DFT results

* Mo2TiSe2Te4 [P3m1, #156], neutral Te vacancy (site 1 of 4), 36-atom cell: DFT-LDA net spin magnetisation per cell 0.000 μ_B, largest atomic spin magnetic moment 0.000 μ_B
* NiCrMg6O8 [P4/mmm, #123], neutral Mg vacancy (site 2 of 3), 32-atom cell: HSE12 net spin magnetisation per cell 10 μ_B, largest atomic spin magnetic moment 2.662 μ_B
* GaPSe4 [P-42c, #112], Cl at the Se position, 1 in 32: DFT-LDA net spin magnetisation per cell 1 μ_B, largest atomic spin magnetic moment 0.286 μ_B
* Ba3Zn2P4 [C2/m], In substituting for Zn, 1 in 8: HSE06 hybrid DFT (remark: doubtful) net spin magnetisation per cell 0.000 μ_B, largest atomic spin magnetic moment 0.000 μ_B